DFT results

We ran SevenNet-0+D3(BJ) (machine-learned potential) on trigonal ZrP2O6H2 [P-3m1, no. 164] (in the ZrP2O6F2 lattice) and found that its isotropic shear modulus μ (Hill approximation) is 22.58 GPa, its E_Hill is 55.48 GPa, its C11 is 142.8 GPa, its C12 is 52.44 GPa, its C13 is 9.50 GPa and its C33 is 19.29 GPa.